Simulation summary

* nitrogen interstitial at the Σ5 (310)[001] symmetric tilt GB in RhAl (CsCl structure type), most favorable interstitial site, 1 solute per 0.84 nm² of boundary: r2SCAN meta-GGA (remark: not checked against measurements) solute segregation energy from a bulk interstitial position in RhAl (negative for binding) -2.75 eV